formula & symmetry & system & method & average volume per atom [Å3/atom] \\
\hline
AlB$_2$N$_2$P & I-4m2, #119 & at 5 GPa & PET-OMat-S (machine-learned potential) & 9 \\
Li$_2$ThGeSe$_3$S & Pm, #6 & - & PET-MAD-S 1.6 (machine-learned potential) & 23 \\